Simulation summary

Formula	Space group	Case	Functional	Result
Hf2PtS2Se4	Cm	uniaxially strained by -2% along [001]	r2SCAN+D3(BJ)	mean electron mass 1.36 m_e
RbFeO6I	P312	at 10 GPa	HLE17	calculated band gap 1.05 eV
Sn5S2SeTe2	I4mm	-	PET-MAD-S 1.6 (machine-learned potential)	volume 29.3 Å³/atom
Ta2Nb2AsP7	P1	-	PET-OMat-S (machine-learned potential)	energy of formation -0.60 eV/atom